DFT results

InGaZnO4 in the amorphous state, O atom (bonded to 2 In, 1 Ga and 1 Zn; 3.69 Å from the defect) at an O vacancy holding one H (charge +1; as H on metal; the missing O was bonded to 2 In and 1 Ga; nearest metals Ga at 1.8 Å, In at 2.2 Å, In at 3.0 Å, Ga at 3.7 Å and Ga at 3.7 Å) by r2SCAN meta-GGA (remark: such values missed their lab check; a learned potential made the glass) → ¹⁷O NMR quadrupolar coupling parameter C_Q 2.96 MHz, EFG asymmetry parameter η 0.80
undercoordinated Si site (one dangling bond, three bonds to C) occupied by P instead of Si near the interface of SiO2 on {0001}-oriented 4H-SiC, d = 0.8 Å into 4H-SiC, interface 1: SiO2/Si-face 4H-SiC(0001) by HSE06 hybrid DFT (remark: one site in one model) → net spin magnetic moment in charge state +2 0.00 μB, d_min of the P atom (bond to C, q = +2) 1.735 angstrom, IAO charge of the P atom, charge state +2 1.28 e
the gas-phase dissociative ionization e⁻ + YBr3 → YBr2⁺ + Br + 2 e⁻ by CCSD(T)//ωB97X-D3(BJ) (remark: not checked against measurements) → 0 K thermochemical limit for the reaction 11.25 eV
wurtzite Al0.67Sc0.33N with Hf on 6.25% of the cation sites and compensating vacancies on 2.08% of the cation sites, stress-free, one quasi-random Al28Sc16Hf3N48 cell by DFT (PBEsol) (remark: the same calculation in r2SCAN+rVV10 missed its lab check) → εxx^∞ (x ⊥ c) 5.61, high-frequency dielectric constant parallel to the c axis 6.00
HF adsorbed on the clean TiC(100) surface, coverage 0.82 per nm², reacted: split into F (on Ti) and H (on C), 1 F-H bond opened by rev-vdW-DF2 (remark: the same calculation in r2SCAN+rVV10 missed its lab check; other products may be lower) → reaction energy for chemisorption from the gas, with reaction at the surface (negative = exothermic) -1.44 eV
bare W(110), ordered monolayer of the phosphonic acid C12H11O3P (R-PO(OH)2 → RPO3H* + ½ H2, R = biphenyl-4-yl), 4.72 molecules per nm², 2 per cell by BEEF-vdW on rev-vdW-DF2 geometries (remark: this kind of calculation missed its lab check; such changes were mostly too negative) → work-function modification Δϕ due to the coating -2.56 eV
atomic Cl adsorbed on bare tetragonal W2N(001), of the β-Mo2N type, surface concentration 0.68E14 cm-2 by rev-vdW-DF2 (remark: the same calculation in r2SCAN+rVV10 missed its lab check; the surface is metastable, as it has a lower form) → adsorption energy, negative when adsorption is favourable -4.35 eV, energy of adsorption from half an isolated Cl2 molecule -2.93 eV
(101)-oriented α-cristobalite SiO2 with a single-silanol surface concentration of 4.9 × 10¹⁴ cm⁻², surface O atom (bonded to H and Si, and to Ga of the adsorbate; donating an H bond to O; level with the adsorbate-free surface's top heavy atom) beside intact adsorbed GaF3, areal coverage of 0.61 per square nanometer by r2SCAN+rVV10 → d(O–H) 0.98 angstrom, d(O–Si) 1.69 angstrom, oxygen–gallium bond distance to the adsorbate 1.97 angstrom, H···O hydrogen-bond length (as donor) 2.15 angstrom
gaseous TiCp, name: (cyclopentadienyl)titanium by CCSD(T)//ωB97X-D3(BJ) (remark: not checked against measurements; a ground state's spin is unsure) → IE_v 5.68 eV, adiabatic IP 5.58 eV, vertical electron affinity 0.54 eV, electron affinity (adiabatic) 0.59 eV, anion VDE 0.64 eV
aqueous Si(OH)3-N(CH3)2 + HF reaction (Si–N cleavage, SiCN cluster model), 3 extra explicit H2O, [etchant] = 1 M, associative pathway by LC-ωPBE-D3(BJ)/SMD//B3LYP-D4 (remark: this method missed its lab check) → ΔG of the reactant complex vs. separated reactants (25 °C) -17.2 kJ/mol, Gibbs free energy of the first transition state (Si-F bond formation) relative to the separated reactants at 25 °C -2.9 kJ/mol, G(adduct intermediate) − G(separated reactants) at 25 °C -51.6 kJ/mol, free energy of the second transition state (Si–N bond breaking and hydrogen transfer) with respect to the isolated reactants at 25 °C -29.6 kJ/mol, free energy of the product complex with respect to the isolated reactants at 25 °C -72.5 kJ/mol
Si(100)-(2×1), with one OH and one H on each dimer, and every OH on the same side of the row, reacted acetylacetone (enol) (inserted into a surface Si-Si bond), coverage 0.85 per nm² by r2SCAN on r2SCAN+rVV10 geometries (remark: other products may be lower) → adsorbate-induced vacuum level shift relative to the adsorbate-free surface -0.11 eV
gaseous TeH(SiMe3), name: hydrido(trimethylsilyl)tellurium by r2SCAN-D4//ωB97X-D3(BJ) (remark: not checked against measurements; the ion is at best metastable) → electron affinity (adiabatic) -0.05 eV, anion VDE 1.50 eV
amorphous Al2O3 with 7.2 OH/nm², reaction O-H* + HfCl4 → O-HfCl3* + HCl at a full inhibitor layer of (dimethylamino)trimethylsilane (bound by SiMe3(NMe2) + H* → SiC3H9* + C2H7N; 2.7 per nm²), less one molecule per cell,, 1.11 nm² supercell, gas pressure 10 Pa by transition-state theory on r2SCAN+rVV10 (remark: not checked against measurements; one patch of a glass that a learned potential made; the slab has a lower form; with estimated vibrations) → log₁₀ of the net reaction rate per surface site (s⁻¹) at 150 °C, side reactions ignored 2.7, log₁₀ of the net reaction rate per surface site (s⁻¹) at 250 °C, side reactions ignored 4.0, log₁₀ of the net reaction rate per surface site (s⁻¹) at 350 °C, side reactions ignored 4.1
NH2 adlayer on Si-terminated MnP-type RhSi(011) (b < a < c), supercell area of 1.58 nm² by rev-vdW-DF2 (remark: not checked against measurements; lies above a mixture of thinner and denser layers in rev-vdW-DF2) → mean formation energy per adsorbate at 6.3 per nm², against NH3(g) and H2(g) -0.63 eV
ferroelectric orthorhombic HfO2, Ag diffusing interstitially, path: the lowest for long-range travel along one line, charge 0 by DFT (PBEsol) (remark: a rival form or path lies close; the supercell may bias an open shell's anisotropy; not checked against measurements) → strain derivative of the migration barrier for biaxial strain in the (001) plane (tensile positive) -158 meV/%, slope of the hopping barrier versus tensile strain for uniaxial loading along [100] -41 meV/%
gaseous RhO(OH)2⁻, singlet, anion of: dihydroxooxorhodium by ωB97X-D3(BJ) (remark: a ground state's spin is unsure) → Rh partial atomic charge (Hirshfeld) 0.24 e, Hirshfeld partial charge on the terminal oxygen bound to the central rhodium -0.51 e, net charge of each hydroxo group from Hirshfeld population analysis -0.37 e